Simulation summary

Task: estimate the r2SCAN result for a neutral Ti-site vacancy in ordered Hf0.8Ti0.2C (R-3m, rhombohedral) (relative to the pure elements, supercell of 40 atoms).
Answer: ΔE_f 9.58 eV

Task: estimate the PBE+D3(BJ) result for CsK2TeH (P4/mmm, tetragonal).
Answer: maximum phonon frequency at Γ (simulation cell) 913.2 cm^-1